phenacite (beryllium orthosilicate) by DFT (r2SCAN) -> distance to the next valence band 0.01 eV
tricalcium dinitride (Ca3N2) (space group R-3c) by DFT (r2SCAN) -> distance to the next valence band 0.03 eV
C12H16N2O4Se (space group C2) by r²SCAN+rVV10 -> distance to the next valence band 0.03 eV
C10H18CdN4O8 (space group C2/m) by r²SCAN+rVV10 -> distance to the next valence band 0.33 eV
calcium germanide (Ca3Ge4) (space group P63/m) by DFT (r2SCAN) -> distance to the next valence band 0.03 eV
barium magnesium mercury fluoride (BaMgHgF6) (space group Imma) by DFT (r2SCAN) -> distance to the next valence band 0.14 eV
C8H12N8O5 (space group P-1) by r²SCAN+rVV10 -> distance to the next valence band 0.00 eV
cesium thallium calcium bromide (CsTlCaBr6) (space group P312) by r²SCAN+rVV10 -> distance to the next valence band 0.00 eV
barium strontium titanium oxide (BaSr2TiO5) (space group Immm) by DFT (r2SCAN) -> distance to the next valence band 0.00 eV
K5Na3Br8 (space group R-3m) by r²SCAN+rVV10 -> distance to the next valence band 0.00 eV
alpha-Zr2N2S by DFT (r2SCAN) -> distance to the next valence band 0.91 eV
NaLaSe2 (space group R-3m) by r²SCAN+rVV10 -> distance to the next valence band 0.02 eV